DFT results

Task: estimate the r²SCAN+rVV10 result for C$_{13}$H$_{18}$ClNO$_2$ (P$\bar{1}$).
Answer: electrons per atom (filled shells, N 2p) 4.0, band centre from the valence band top (filled shells, N 2p) -6.75 eV, electrons per atom (filled shells, Cl 3p) 5.1 and band centre from the valence band top (filled shells, Cl 3p) -3.24 eV

Task: estimate the r2SCAN result for Sc$_6$N$_5$ (C2/m).
Answer: electrons per atom (filled shells, Sc 3d) 1.5, band centre from the Fermi level (filled shells, Sc 3d) -3.31 eV, electrons per atom (filled shells, N 2p) 4.3 and band centre from the Fermi level (filled shells, N 2p) -3.93 eV

Q: What does r²SCAN+U give for Y$_2$FeRuO$_7$ (Imma)?
A: The electrons per atom (filled shells, O 2p) is 5.0 and the band centre from the Fermi level (filled shells, O 2p) is -3.69 eV.

Task: estimate the r2SCAN result for LaRhPdIn (P$\bar{6}$m2).
Answer: electrons per atom (filled shells, Pd 4d) 9.3, band centre from the Fermi level (filled shells, Pd 4d) -3.10 eV, electrons per atom (filled shells, In 5s) 1.2, band centre from the Fermi level (filled shells, In 5s) -6.02 eV, electrons per atom (filled shells, In 5p) 2.0 and band centre from the Fermi level (filled shells, In 5p) -2.73 eV

Q: What does r²SCAN+U+rVV10 give for Ca$_5$Mn$_3$Cl$_{16}$ (Cm)?
A: The electrons per atom (filled shells, Mn 3d) is 5.2, the band centre from the valence band top (filled shells, Mn 3d) is -2.66 eV, the electrons per atom (filled shells, Cl 3p) is 5.7 and the band centre from the valence band top (filled shells, Cl 3p) is -2.07 eV.

Q: What does r²SCAN+rVV10 give for Li$_2$Sn(OH)$_6$·2H$_2$O (P2$_1$/c)?
A: The electrons per atom (filled shells, Sn 5s) is 0.7, the band centre from the valence band top (filled shells, Sn 5s) is -6.20 eV, the electrons per atom (filled shells, Sn 5p) is 1.0, the band centre from the valence band top (filled shells, Sn 5p) is -3.57 eV, the electrons per atom (filled shells, O 2p) is 5.1 and the band centre from the valence band top (filled shells, O 2p) is -2.23 eV.

Task: estimate the r2SCAN result for BaRh$_2$Al$_5$ (Immm).
Answer: electrons per atom (filled shells, Ba 5p) 5.9, band centre from the Fermi level (filled shells, Ba 5p) -13.16 eV, electrons per atom (filled shells, Rh 4d) 8.6, band centre from the Fermi level (filled shells, Rh 4d) -2.99 eV, electrons per atom (filled shells, Al 3p) 2.1 and band centre from the Fermi level (filled shells, Al 3p) -2.99 eV

Task: estimate the r2SCAN result for Ni2RhIr (I-4m2).
Answer: electrons per atom (filled shells, Ni 3d) 8.8, band centre from the Fermi level (filled shells, Ni 3d) -2.06 eV, electrons per atom (filled shells, Rh 4d) 8.2, band centre from the Fermi level (filled shells, Rh 4d) -3.52 eV, electrons per atom (filled shells, Ir 5d) 7.9 and band centre from the Fermi level (filled shells, Ir 5d) -3.77 eV

Q: What does r2SCAN give for NaZnHP$_2$O$_7$ (P$\bar{1}$)?
A: The electrons per atom (filled shells, Zn 3d) is 10, the band centre from the valence band top (filled shells, Zn 3d) is -3.52 eV, the electrons per atom (filled shells, H 1s) is 0.4, the band centre from the valence band top (filled shells, H 1s) is -7.74 eV, the electrons per atom (filled shells, P 3p) is 1.1 and the band centre from the valence band top (filled shells, P 3p) is -5.34 eV.

Q: What does r2SCAN give for Th6Mn23-type Hf$_6$Co$_{23}$?
A: The electrons per atom (filled shells, Hf 5d) is 3.2, the band centre from the Fermi level (filled shells, Hf 5d) is -2.57 eV, the electrons per atom (filled shells, Co 3d) is 7.8 and the band centre from the Fermi level (filled shells, Co 3d) is -2.80 eV.

Q: What does r²SCAN+rVV10 give for C$_{11}$H$_{14}$BCoF$_4$ (Cc)?
A: The electrons per atom (filled shells, Co 3d) is 7.5, the band centre from the valence band top (filled shells, Co 3d) is -0.96 eV, the electrons per atom (filled shells, B 2p) is 0.8, the band centre from the valence band top (filled shells, B 2p) is -6.45 eV, the electrons per atom (filled shells, C 2p) is 2.9 and the band centre from the valence band top (filled shells, C 2p) is -4.39 eV.

Task: estimate the r²SCAN+rVV10 result for Rb$_3$OsCl$_8$ (P6$_3$mc).
Answer: electrons per atom (filled shells, Rb 4p) 6.0, band centre from the valence band top (filled shells, Rb 4p) -9.28 eV, electrons per atom (filled shells, Os 5d) 5.8, band centre from the valence band top (filled shells, Os 5d) -4.31 eV, electrons per atom (filled shells, Cl 3p) 5.5 and band centre from the valence band top (filled shells, Cl 3p) -2.34 eV

Q: What does r²SCAN+rVV10 give for Pr$_6$RuBr$_{10}$ (P$\bar{1}$)?
A: The electrons per atom (filled shells, Pr 5d) is 1.9, the band centre from the valence band top (filled shells, Pr 5d) is -3.14 eV, the electrons per atom (filled shells, Ru 4d) is 7.3, the band centre from the valence band top (filled shells, Ru 4d) is -2.18 eV, the electrons per atom (filled shells, Br 4p) is 5.4 and the band centre from the valence band top (filled shells, Br 4p) is -4.82 eV.

Task: estimate the r2SCAN result for La$_5$YIn$_3$ (P6$_3$/mcm).
Answer: electrons per atom (filled shells, In 5s) 1.2, band centre from the Fermi level (filled shells, In 5s) -5.30 eV, electrons per atom (filled shells, In 5p) 2.2 and band centre from the Fermi level (filled shells, In 5p) -1.34 eV

Task: estimate the r²SCAN+rVV10 result for C$_{24}$H$_{12}$I$_4$N$_2$ (P$\bar{1}$).
Answer: electrons per atom (filled shells, C 2p) 2.8, band centre from the valence band top (filled shells, C 2p) -5.01 eV, electrons per atom (filled shells, H 1s) 0.7, band centre from the valence band top (filled shells, H 1s) -6.16 eV, electrons per atom (filled shells, N 2p) 3.5 and band centre from the valence band top (filled shells, N 2p) -4.26 eV

Task: estimate the r2SCAN result for antiperovskite Mn3IrN (Pm-3m).
Answer: electrons per atom (filled shells, Mn 3d) 5.5, band centre from the Fermi level (filled shells, Mn 3d) -3.12 eV, electrons per atom (filled shells, Ir 5d) 8.2, band centre from the Fermi level (filled shells, Ir 5d) -2.53 eV, electrons per atom (filled shells, N 2p) 4.4 and band centre from the Fermi level (filled shells, N 2p) -6.27 eV

Task: estimate the r²SCAN+rVV10 result for Ag2(SO4)F (C2).
Answer: electrons per atom (filled shells, Ag 4d) 9.7, band centre from the Fermi level (filled shells, Ag 4d) -2.29 eV, electrons per atom (filled shells, S 3p) 1.2, band centre from the Fermi level (filled shells, S 3p) -7.41 eV, electrons per atom (filled shells, O 2p) 4.9 and band centre from the Fermi level (filled shells, O 2p) -4.32 eV

Q: What does r2SCAN give for LaCeCu2Ge2 (P-3m1)?
A: The electrons per atom (filled shells, Ce 4f) is 1.2, the band centre from the Fermi level (filled shells, Ce 4f) is -0.33 eV, the electrons per atom (filled shells, Cu 3d) is 9.7, the band centre from the Fermi level (filled shells, Cu 3d) is -3.33 eV, the electrons per atom (filled shells, Ge 4s) is 1.4 and the band centre from the Fermi level (filled shells, Ge 4s) is -8.59 eV.

Q: What does r²SCAN+U give for Cs$_2$TlFeF$_6$ (Fm$\bar{3}$m)?
A: The electrons per atom (filled shells, Cs 5p) is 5.9, the band centre from the valence band top (filled shells, Cs 5p) is -6.51 eV, the electrons per atom (filled shells, Tl 6s) is 1.8, the band centre from the valence band top (filled shells, Tl 6s) is -2.22 eV, the electrons per atom (filled shells, Tl 6p) is 0.4 and the band centre from the valence band top (filled shells, Tl 6p) is -4.32 eV.

Task: estimate the r²SCAN+rVV10 result for In7S10 (R32).
Answer: electrons per atom (filled shells, In 5s) 1.0, band centre from the valence band top (filled shells, In 5s) -5.87 eV, electrons per atom (filled shells, In 5p) 1.5, electrons per atom (filled shells, S 3p) 4.6 and band centre from the valence band top (filled shells, S 3p) -2.16 eV

Task: estimate the r²SCAN+rVV10 result for KLiB$_2$Br$_8$ (R$\bar{3}$).
Answer: electrons per atom (filled shells, K 3p) 6.0, band centre from the valence band top (filled shells, K 3p) -12.23 eV, electrons per atom (filled shells, B 2p) 2.2, electrons per atom (filled shells, Br 4p) 5.3 and band centre from the valence band top (filled shells, Br 4p) -1.67 eV

Q: What does r2SCAN give for ZrFe3Ge2 (P63/mmc)?
A: The electrons per atom (filled shells, Zr 4d) is 3.2, the band centre from the Fermi level (filled shells, Zr 4d) is -2.33 eV, the electrons per atom (filled shells, Fe 3d) is 6.8, the band centre from the Fermi level (filled shells, Fe 3d) is -2.65 eV, the electrons per atom (filled shells, Ge 4s) is 1.4 and the band centre from the Fermi level (filled shells, Ge 4s) is -9.66 eV.

Task: estimate the r²SCAN+rVV10 result for (NH4)2PtCl6 (ammonium hexachloroplatinate) (Fm-3m).
Answer: electrons per atom (filled shells, Cl 3p) 5.4 and band centre from the valence band top (filled shells, Cl 3p) -1.68 eV

Task: estimate the r2SCAN result for Pu2Ir3Zn (R-3m).
Answer: electrons per atom (filled shells, Pu 6d) 2.6, band centre from the Fermi level (filled shells, Pu 6d) -3.20 eV, electrons per atom (filled shells, Pu 5f) 5.3, band centre from the Fermi level (filled shells, Pu 5f) -1.31 eV, electrons per atom (filled shells, Ir 5d) 8.0 and band centre from the Fermi level (filled shells, Ir 5d) -2.81 eV

Q: What does r²SCAN+rVV10 give for BaPdZrTe$_3$ (P2$_1$/m)?
A: The electrons per atom (filled shells, Te 5s) is 1.8, the band centre from the Fermi level (filled shells, Te 5s) is -11.59 eV, the electrons per atom (filled shells, Te 5p) is 4.7 and the band centre from the Fermi level (filled shells, Te 5p) is -3.26 eV.

Q: What does r2SCAN give for BaLa3Ru (C2/m)?
A: The electrons per atom (filled shells, Ru 4d) is 7.4 and the band centre from the Fermi level (filled shells, Ru 4d) is -2.52 eV.

Task: estimate the r2SCAN result for Sc$_{10}$Ga$_3$Ge$_3$ (P$\bar{6}$2m).
Answer: electrons per atom (filled shells, Ge 4s) 1.4, band centre from the Fermi level (filled shells, Ge 4s) -8.57 eV, electrons per atom (filled shells, Ge 4p) 3.4 and band centre from the Fermi level (filled shells, Ge 4p) -2.33 eV

Task: estimate the r2SCAN result for LaCoSi3 (Cmmm).
Answer: electrons per atom (filled shells, La 5d) 2.4, band centre from the Fermi level (filled shells, La 5d) -2.76 eV, electrons per atom (filled shells, La 4f) 0.2, band centre from the Fermi level (filled shells, La 4f) -1.91 eV, electrons per atom (filled shells, Co 3d) 8.0 and band centre from the Fermi level (filled shells, Co 3d) -1.76 eV

Q: What does r2SCAN give for Mn$_2$Fe$_5$ (P$\bar{1}$)?
A: The electrons per atom (filled shells, Mn 3d) is 5.7, the band centre from the Fermi level (filled shells, Mn 3d) is -2.87 eV, the electrons per atom (filled shells, Fe 3d) is 6.8 and the band centre from the Fermi level (filled shells, Fe 3d) is -2.56 eV.

Q: What does r2SCAN give for SrMg$_4$ZnIn$_2$ (R$\bar{3}$m)?
A: The electrons per atom (filled shells, Zn 3d) is 10, the band centre from the Fermi level (filled shells, Zn 3d) is -7.73 eV, the electrons per atom (filled shells, In 5s) is 1.6, the band centre from the Fermi level (filled shells, In 5s) is -5.74 eV, the electrons per atom (filled shells, In 5p) is 3.7 and the band centre from the Fermi level (filled shells, In 5p) is -2.12 eV.

Task: estimate the r2SCAN result for La$_3$RuIn (P6$_3$/mmc).
Answer: electrons per atom (filled shells, In 5s) 1.3, band centre from the Fermi level (filled shells, In 5s) -5.06 eV, electrons per atom (filled shells, In 5p) 2.2 and band centre from the Fermi level (filled shells, In 5p) -0.98 eV

Q: What does r2SCAN give for In$_8$GaSn$_2$ (Immm)?
A: The electrons per atom (filled shells, Ga 4p) is 1.7, the band centre from the Fermi level (filled shells, Ga 4p) is -3.64 eV, the electrons per atom (filled shells, Sn 5s) is 1.5, the band centre from the Fermi level (filled shells, Sn 5s) is -6.67 eV, the electrons per atom (filled shells, Sn 5p) is 2.4 and the band centre from the Fermi level (filled shells, Sn 5p) is -3.13 eV.